With PBEsol, we obtain for a 5-atom Pt cluster on bare RuAl(110) (lowest flat-lying form) a shortest Pt-Pt distance within the cluster of 2.63 Å, a shortest distance to a surface Al atom of 2.41 Å, a net Bader charge on the cluster of -4.07 e, a net Hirshfeld spin moment on the cluster of 0.0 μB and an adhesion energy against the free cluster frozen in this shape (positive if bound) of 18.39 eV.